Calculated properties

With HSE06, we obtain for a native oxygen interstitial (Oᵢ) in alpha-alumina [R-3c] (spin-1 center in the +2 charge state, symmetry close to C1) (remark: a lower, rearranged state exists; the ground state is unsure) an integrated spin density summed over all Al sites of -0.01 electrons and an integrated spin density summed over all O sites of 2.01 electrons.